Calculated properties

chlorine-on-oxygen substitutional defect in InGaZnO4 (amorphous, low density, 5.24 g/cm³) / HSE06 hybrid DFT (remark: a learned potential made the glass; not checked against measurements) / standard deviation across sites of the reaction energy ΔE for V_O (q = +2) + ½Cl2 → filled vacancy (q = +1) at EF = E_CBM: 0.44 eV
a regular Si-O bond near the interface of monoclinic HfO2(001) on amorphous SiO2, 0.6 Å into the amorphous SiO2 from interface 1, total charge 0, reaction: Si-O + a free H atom → Si• + H-O / r2SCAN+rVV10 + transition-state theory with a kT/h prefactor (remark: one path at one site in one model; the bonds that change differ from those named; not checked against measurements) / common logarithm of the forward rate coefficient in s⁻¹, with zero-point correction, at 125 °C: 6.2 / common logarithm of the forward rate coefficient in s⁻¹, with zero-point correction, at 400 °C: 9.2 / zero-point-corrected log10 of the reverse reaction rate in s⁻¹ at 125 °C: 10.3 / zero-point-corrected log10 of the reverse reaction rate in s⁻¹ at 400 °C: 11.6
hexagonal hafnium diboride (HfB2) (P6/mmm, #191), (0001) cleavage, AlB2 prototype, cleavage through the 1.74 Å interlayer gap, complementary B and Hf terminations / r2SCAN meta-GGA (remark: r2SCAN probably overstates the clean faces' magnetism) / cohesive stress at a rigid separation of 0.15 Å: 25.1 GPa / cohesive stress at a rigid separation of 0.3 Å: 40.3 GPa / cohesive stress at a rigid separation of 0.45 Å: 48.4 GPa / cohesive stress at a rigid separation of 0.6 Å: 51.8 GPa / cohesive stress at a rigid separation of 0.67 Å: 52.1 GPa / cohesive stress at a rigid separation of 0.8 Å: 51.0 GPa
zircon-type ZrSiO4, N interstitial (N_i) / r2SCAN meta-GGA (remark: the guest may have taken a host atom's site; this charge state isn't settled) / Q_Bader(N), q = -3: -1.92 e
α-cristobalite SiO2(101) slab bearing 4.9 NH2 per square nanometer of surface, band of the symmetric N-H stretch of weakly hydrogen-bonded NH2 bonded to Si (2 modes per cell) at the reacting site after the step N-H* + HfCl4 → N-HfCl3* + HCl, cell area 1.6 nm² / DFT (PBEsol) (remark: such values missed their lab check in r2SCAN+rVV10; one of several forms of this termination; the product may have lower forms) / intensity-weighted ⟨ν̃_harm⟩: 3332 1/cm
bare Ir(111), ordered monolayer of the carboxylic acid C7H6O2 (R-COOH → RCOO* + ½ H2, R = phenyl), 4.49 molecules per nm², 2 per cell / rev-vdW-DF2 (remark: this kind of calculation missed its lab check) / molecular layer thickness, taken as the vertical distance from the uncoated surface's top atom to the layer's top atom, H not counted: 6.9 Å
MoO2Br2* + B* → MoO2Br* + BBr* on Mo(110) predosed to 23.2 B per nm², surface cell area 1.12 nm² / rev-vdW-DF2 / length of the breaking Mo-Br bond in the transition state: 2.68 Å / d(Br–B) at the transition state for the incipient bond: 2.55 Å / rigid-slab imaginary frequency at the first-order saddle point, given as a positive number: 65 1/cm / net adsorbate charge at the transition state from Bader analysis: -0.81 e / zero-point vibrational energy correction to the forward reaction barrier: -0.03 eV
cubic indium sesquioxide, Ga–Mg defect pair (Ga_In–Mg_In), charge 0, spin 1/2, on the In site with 6 O at a mean 2.18 Å and the In site with 6 O at a mean 2.19 Å, about C1 symmetry, nucleus: In with 6 O at 2.13 to 2.29 Å, 4.7 Å from the atom with the most spin / HSE06 hybrid DFT (remark: a lower, rearranged state exists) / ¹¹⁵In nuclear quadrupole coupling constant: -85.7 MHz / EFG asymmetry parameter η: 0.39 / Voronoi spin population of the atom: 0.001 electrons / spin-up minus spin-down s occupation in the atom's PAW sphere: -0.002 electrons / integrated d spin density inside the atomic PAW sphere: 0.003 electrons
TiF4 + TiCl4 → TiClF3 + TiCl3F ligand-exchange transition state in the gas phase, step 1 of 2 on the singlet surface / ωB97X-D3(BJ) / r(Ti–F) of the scissile bond: 1.77 Å / Mayer bond order for the titanium–fluorine bond that undergoes cleavage in the reaction: 0.85 / r(Ti–Cl) of the scissile bond: 2.20 Å / Mayer bond order for the titanium–chlorine bond that undergoes cleavage in the reaction: 1.03 / titanium–chlorine distance for the bond that the reaction forms: 3.03 Å / MBO(Ti–Cl) for the bond formed during the reaction: 0.15
MFM capacitor at V = 0 (film: Pca21 ZrO2 (001), both electrodes: TiN (111) with Ti termination), 8 cation planes thick, rock-salt TiN strained to fit the film, abrupt single-domain model, polarization counted from cubic fluorite, with 1 O removed for each outermost cation at its top interface / LDA on r2SCAN+rVV10 geometries (remark: not checked against measurements; a band edge is near the Fermi level in r2SCAN+rVV10, so carriers may spill into the film; electrons in the film probably pin an interface's barrier; such voltages were far off in lab checks, mostly with the wrong sign) / built-in potential at zero displacement field (top minus bottom electron barrier): 0.07 V
gaseous Mo(Me-amd), name: (N,N'-dimethylacetamidinato)molybdenum / binary-encounter-Bethe (BEB) theory on G0W0 levels//ωB97X-D3(BJ) (remark: not checked against measurements) / total electron impact ionisation cross-section at 50 eV: 22.9 Å² / total electron impact ionisation cross-section at 70 eV: 23.7 Å² / total electron impact ionisation cross-section at 100 eV: 22.8 Å² / total electron impact ionisation cross-section at 200 eV: 17.9 Å² / total electron impact ionisation cross-section at 500 eV: 10.4 Å² / total electron impact ionisation cross-section at 1000 eV: 6.28 Å²
Si3H8* on C6H6-precovered Si-terminated t-MoSi2(112) (1.8 C6H6 per nm²), surface cell area 1.65 nm² / optB88-vdW//rev-vdW-DF2 (remark: the same calculation in rev-vdW-DF2 missed its lab check on clean surfaces; the clean surface's cell may differ in width) / ΔE_ads relative to the clean surface (positive = weaker adsorption): -0.20 eV
SiH3SiH2 on Ru/Si-terminated CsCl-type RuSi(110) precovered with 14.4 Si atoms per square nanometre, surface cell area 0.97 nm² / r2SCAN+rVV10//rev-vdW-DF2 (remark: the same calculation in rev-vdW-DF2 missed its lab check on clean surfaces; the surface itself rearranges) / ΔE_form (ref. SiH4(g) and H2(g)): -0.41 eV
AlN (P63mc) with O on 2.78% of the N sites (1.3×10²¹ cm⁻³), periodic array of neutral dopants, at the undoped r2SCAN lattice, no spin-orbit coupling / r2SCAN meta-GGA (remark: not checked against measurements; the sampled k-points may miss some valleys) / Fermi energy above the conduction band edge for jellium doping of the pure host to the same electron density: 0.856 eV
hexagonal niobium disilicide (NbSi2) (P6222, #180), solute Zn atoms, chemical potentials bounded by the elemental phases or spontaneous vacancy formation, competing compounds not considered / optB86b-vdW on r2SCAN geometries (remark: the same calculation in r2SCAN missed its lab check) / activation energy for Si-vacancy-mediated diffusion at equilibrium under Nb-rich conditions, referenced to the most stable site: 2.39 eV / activation energy for Si-vacancy-mediated diffusion at equilibrium under Si-rich conditions, referenced to the most stable site: 3.19 eV
amorphous Ga-Zn oxide (Ga:Zn = 5:1), Ga atom (with a share of the trapped electrons; neighbours O at 1.88, 1.89 and 1.90 Å; nearest metal Ga at 2.51 Å; 2.52 Å from the defect) at interstitial H (charge -1; as a hydroxyl; nearest metals Zn at 2.5 Å, Ga at 2.5 Å, Ga at 2.5 Å, Ga at 2.6 Å and Ga at 2.8 Å) / HSE06 ΔSCF on r2SCAN geometries (remark: not checked against measurements; a learned potential made the glass; metals trap two of the electrons; includes a lasting rearrangement of the glass; without the cell's charged background, about 0.2 eV higher per unit of positive charge) / ΔBE(Ga 2p) relative to the Ga mean in the defect-free film: -0.57 eV